First-principles data

Compound, Space group, Theory, Result
In3Y12Zr, #123, r²SCAN, Bader partial charge averaged over Y sites 0.75 e; Bader partial charge averaged over Zr sites -2.21 e; Bader partial charge averaged over In sites -2.28 e
Cs5OBrCl2, Immm, r²SCAN+rVV10, electron effective mass along [100] 0.42 mₑ; electron m* (∥ b) 0.44 mₑ; c-axis electron effective mass 0.48 mₑ
HfMn9Zr2, #156, r²SCAN, electric field gradient V_zz at Hf -4.03 ×10²¹ V/m²; EFG asymmetry parameter η at the Hf site 0.24; absolute value of the nuclear quadrupole coupling constant of hafnium 329 MHz; highest nuclear quadrupole resonance frequency of hafnium 70.0 MHz
KMgH9C2O10, P-1, r²SCAN, electron band mass 0.60 mₑ
Ca2RhSr, #63, r²SCAN, closest Ca–Rh contact distance 2.95 angstrom; closest Sr–Rh contact distance 3.07 angstrom
Y2MoRu3, R-3m, r²SCAN, electric field gradient V_zz at Y 3.78 ×10²¹ V/m²; EFG asymmetry parameter η at the Y site 0.00; electric field gradient V_zz at Mo -2.21 ×10²¹ V/m²; EFG asymmetry parameter η at the Mo site 0.00; absolute value of the nuclear quadrupole coupling constant of molybdenum 1.18 MHz; highest nuclear quadrupole resonance frequency of molybdenum 0.353 MHz
BaSe2Zn, #62, r²SCAN+rVV10 shifted to the HSE06 gap, n_∞ 2.33; high-frequency relative permittivity 5.44; refractive index n (λ = 589 nm) 2.47; long-wavelength birefringence 0.039; birefringence value (Δn) at λ = 589 nm 0.052; Abbe's number 13
AuCu2Mg2Sc2Zn, #115, r²SCAN, CIELAB lightness 74; color coordinate a* 8; CIELAB yellow-blue coordinate b* 11; CIELAB chroma C* 13